Q: What does r²SCAN give for substitutional Sb on the Si site at the Σ3 (111)[1-10] symmetric tilt grain boundary in NiSi2 (fluorite structure) (replacing Si at the most open boundary site, coverage of one solute atom per 0.88 nm²) (remark: not checked against measurements)?
A: The segregation energy from a substitutional site in bulk NiSi2 (negative if bound) is -1.89 eV.

Task: estimate the r²SCAN result for S substituting for Si at the metastable form of the coincidence interface of Si-terminated NiSi2(111) with N-terminated TiN(111) (substituting for Si 1.8 Å from the interface plane, one solute atom per 0.88 nm², matched at 7:12 surface cells, rotated by 10.9°, TiN strained by -2.8% and -2.8%) (remark: not checked against measurements; an idealized interface, with no sites tried inside the TiN; the clean interface may be only metastable; the solute relaxes over 1 Å off that site).
Answer: segregation energy from a substitutional site in bulk NiSi2 (negative if bound) -0.93 eV

Q: What does r²SCAN give for Sb substituting for Si at the metastable form of the coincidence interface of Si-terminated NiSi2(111) with O-terminated α-quartz SiO2(0001) (solute occupying an Si site 2.0 Å from the interface plane, one per 0.88 nm², surface cells matched 7:4, rotated by 19.1°, SiO2 strained 2.4% and 2.4%) (remark: not checked against measurements; an idealized interface, with no sites tried inside the SiO2; the partner has distorted; the clean interface may be only metastable)?
A: The segregation energy from a substitutional site in bulk NiSi2 (negative if bound) is -1.26 eV.